amorphous oxide with a metal composition of In:Ga:Zn = 2:1:2, 28 Zn atoms, non-defective cell, melt-quench realization 7 by r2SCAN with semicore states (remark: such values missed their lab check; a learned potential made the glass) -> absolute zinc-67 quadrupolar coupling C_Q averaged over all zinc atoms 19.2 MHz, mean absolute ⁶⁷Zn quadrupolar coupling constant C_Q over the 23 sites coordinated by 4 O atoms 20.2 MHz, mean absolute ⁶⁷Zn quadrupolar coupling constant C_Q over the 5 sites coordinated by 5 O atoms 14.7 MHz
amorphous oxide with a metal composition of In:Ga:Zn = 1:3:2, 24 Zn atoms, non-defective cell, melt-quench realization 8 by LAK on r2SCAN geometries (remark: such values missed their lab check; a learned potential made the glass) -> absolute zinc-67 quadrupolar coupling C_Q averaged over all zinc atoms 20.8 MHz, mean absolute ⁶⁷Zn quadrupolar coupling constant C_Q over the 19 sites coordinated by 4 O atoms 18.8 MHz, mean absolute ⁶⁷Zn quadrupolar coupling constant C_Q over the 3 sites coordinated by 5 O atoms 16.2 MHz
amorphous Ga-Zn oxide (Ga:Zn = 1:2), defect-free by HSE06 on r2SCAN geometries (remark: such values missed their lab check; a learned potential made the glass) -> maximum mean magnitude of the ⁶⁷Zn nuclear quadrupole coupling constant C_Q over 7 quenched samples 26.4 MHz, 1σ dispersion of the mean absolute C_Q(⁶⁷Zn) over 7 quenched samples 2.0 MHz, average magnitude of the ⁷¹Ga quadrupole coupling constant C_Q, mean of 7 quenched samples 15.8 MHz, gallium-71 mean absolute C_Q (min of 7 quenched samples) 14.6 MHz, mean size of the quadrupole coupling C_Q of ⁷¹Ga, highest of 7 quenched samples 17.5 MHz, 1σ scatter of the mean absolute C_Q = e²qQ/h of ⁷¹Ga over 7 quenched samples 1.0 MHz
amorphous Ga-Zn mixed oxide with a molar Ga-to-Zn ratio of 2:1, 24 Zn atoms, non-defective cell, melt-quench realization 7 by LAK on r2SCAN geometries (remark: such values missed their lab check; a learned potential made the glass) -> absolute zinc-67 quadrupolar coupling C_Q averaged over all zinc atoms 25.9 MHz, mean absolute ⁶⁷Zn quadrupolar coupling constant C_Q over the 21 sites coordinated by 4 O atoms 26.8 MHz, mean absolute ⁶⁷Zn quadrupolar coupling constant C_Q over the 3 sites coordinated by 5 O atoms 19.9 MHz
amorphous Ga-Zn mixed oxide with a molar Ga-to-Zn ratio of 5:1, 12 Zn atoms, non-defective cell, melt-quench realization 5 by r2SCAN with semicore states (remark: such values missed their lab check; a learned potential made the glass) -> absolute zinc-67 quadrupolar coupling C_Q averaged over all zinc atoms 18.4 MHz, mean absolute ⁶⁷Zn quadrupolar coupling constant C_Q over the 10 sites coordinated by 4 O atoms 18.6 MHz
amorphous In-Ga-Zn oxide (In:Ga:Zn = 1:1:4), defect-free by r2SCAN (remark: such values missed their lab check; a learned potential made the glass) -> maximum mean magnitude of the ⁶⁷Zn nuclear quadrupole coupling constant C_Q over 6 quenched samples 22.3 MHz, 1σ dispersion of the mean absolute C_Q(⁶⁷Zn) over 6 quenched samples 1.6 MHz, average magnitude of the ⁷¹Ga quadrupole coupling constant C_Q, mean of 6 quenched samples 14.4 MHz, gallium-71 mean absolute C_Q (min of 6 quenched samples) 12.0 MHz, mean size of the quadrupole coupling C_Q of ⁷¹Ga, highest of 6 quenched samples 15.6 MHz, 1σ scatter of the mean absolute C_Q = e²qQ/h of ⁷¹Ga over 6 quenched samples 1.4 MHz